Rh₃PdGa₄ (Pmmm) by r2SCAN meta-GGA → reflectivity at 450 nm 43 %, reflectivity at 550 nm 44 %, reflectivity at 633 nm 47 %, reflectivity at 650 nm 48 %
C₅H₈NO₄Tl (P2₁) by r²SCAN+rVV10 → 6s-projected electron count per Tl site in the occupied bands 1.9, mean energy of the filled thallium 6s states measured from the valence band edge -2.63 eV, 6p-projected electron count per Tl site in the occupied bands 0.6, mean energy of the filled thallium 6p states measured from the valence band edge -2.86 eV, 2p-projected electron count per C site in the occupied bands 2.5, mean energy of the filled carbon 2p states measured from the valence band edge -5.64 eV